First-principles data

Compound	Space group	System	Functional	Remark	Result
LaRuSn₃	I4mm	(1 0 0) slab, film 4.7 angstroms in thickness	r²SCAN+SOC	-	workfunction 3.97 eV
MgZrRhZn	F-43m	(110) surface, 9.1 Å film	MACE-MPA-0 (machine-learned potential)	-	E_surf 1.28 J/m^2
SrCa3Zr4O12	P-42m	-	TPSS	doubtful: it includes the strain energy of another functional's geometry	ΔH_mix relative to SrZrO₃ (I4/mcm) and CaZrO₃ (I4/mcm) 1.913 meV per atom
Sr4Au2N	I4/mmm	(100) surface, 5.1 Å film	DFT-HSE06	-	average DOS within approximately ±0.2 eV of the Fermi level 0.706 states/eV per atom
Hf₅ZrC₃N₃	P3m1	substitutional molybdenum impurity at the hafnium site (site 3 of 5), substituted fraction x = 1/15	DFT-HSE06	-	substitution energy 2.27 eV
CuNiSbS3	P212121	-	PET-OMat-S (machine-learned potential)	-	atomic volume 18.9 Å^3/atom
SrLaCuSe₃	P2₁/m	(0 1 0) slab, film 10.3 angstroms in thickness	r²SCAN+SOC	doubtful: it includes the strain energy of another functional's geometry	E_surf 0.74 J/m^2
Ta₅Cr	C2/m	-	MACE-MPA-0 (machine-learned potential)	-	lowest optical phonon frequency at Γ (imaginary shown as negative) 92.32 cm⁻¹
Ta₂W	P-3m1	(10-11) slab, film 9.2 angstroms in thickness	optB88-vdW	doubtful: it includes the strain energy of another functional's geometry	E_surf 3.39 J/m^2
MgNb₂C	Cm	-	r²SCAN+SOC	doubtful: the average over energy may be far from the value at the Fermi level itself, and can even change the other way	average DOS within approximately ±0.4 eV of the Fermi level 0.549 states/eV per atom
Au8Ag3Ga2	Cmmm	-	DFT-PBEsol	-	average DOS within approximately ±0.4 eV of the Fermi level 0.298 states/eV per atom; shear modulus (VRH average) 23.82 GPa; Young's modulus (Voigt–Reuss–Hill average) 67.05 GPa; polycrystalline Poisson's ratio ν (Hill average) 0.407; aggregate compressional wave velocity VP 3.274 km/s; polycrystalline shear wave velocity 1.293 km/s
Rh₃P₂	C222	substitutional sulfur impurity at the phosphorus site, substituted fraction x = 1/12	DFT-PBEsol	doubtful: it relaxed to a cell whose proportions differ from the given one's by over 8%	average DOS within approximately ±0.4 eV of the Fermi level 0.520 states/eV per atom